First-principles data

At the PET-OMat-S+D3(BJ) (machine-learned potential) level, Cs2AgInBr3Cl3 in Fmm2 (remark: doubtful: the cell and its end members may not have kept one structure) shows an excess enthalpy over a mechanical mixture of Fm3̄m Cs₂AgInCl₆ and Fm3̄m Cs₂AgInBr₆ of 5.326 meV atom⁻¹.